Calculated properties

Formula & Symmetry & System & Theory & r2SCAN-BTE phonon thermal conductivity at 300 K, maximised over all directions [W/mK] & Average lattice thermal conductivity κ$_{L}$ at 300 K without isotope scattering (Boltzmann transport equation, r2SCAN) [W/mK] & Four-phonon scattering fraction for heat-carrying modes at 300 K from the Boltzmann transport equation with r2SCAN [%] & MFP below which phonons contribute 50% of κ$_{lat}$ at 300 K (r²SCAN, BTE) [nm] & Lattice contribution to the thermal conductivity along a at 300 K (Boltzmann transport, r2SCAN functional) [W/mK] & Lattice thermal conductivity along the b axis at 300 K (BTE, r2SCAN) [W/mK] \\
\hline
CuBe2BS4 & I-42m & temperature: 300 & r²SCAN+rVV10 & 24.60 & 24.06 & 6.5 & 200.6 & 23.05 & 23.05 \\